DFT results

formula; space group; case; theory; remark; computed electronic band gap [eV]; expt.
rhombohedral SrIn2CdCl6; R3, No. 146; fixed CaIn2CdCl6 cell; WC+SOC; -; 3.22; -
trigonal Al6Te2Se3S; P3m1, No. 156; (0001) biaxial strain, ε = +1%; LDA; -; 1.01; -
SrCaO2; R-3m; +1% biaxial strain in the (0001) plane; r2SCANh; -; 4.70; -
tetragonal PuOI; P4/nmm, No. 129; -; r2SCAN+D3(BJ); doubtful; 0.00; -
NaAgO2; Pmmm; -; TPSS; -; 0.50; -
monoclinic ScHf2VC4; P2/m, No. 10; (010) biaxial strain, ε = -4.5%; rSCAN; -; 0.00; -
monoclinic Te2SeSO8; Cm, No. 8; -1.6% uniaxial deformation along [100]; GLLB-SC; -; 4.91; -
tetragonal BaWO4; -; -; GW (G0W0@r2SCAN); -; 7.24; -
rhombohedral Mg2GaVO6; R3, No. 146; fixed Mg2InVO6 cell; GW (G0W0@HSE06); -; 4.30; -
monoclinic NaZrPO5; C2/c, No. 15; (001) biaxial strain, ε = +3.6%; DD-r2SCANH; -; 7.42; -
GeI3; R-3; -; PBE0; -; 3.58; -
monoclinic TlFeSe2; C2/m, No. 12; -; PBEsol; "not the ground state; doubtful"; 0.00; band gap = 0.68 eV (electrical conductivity vs temperature)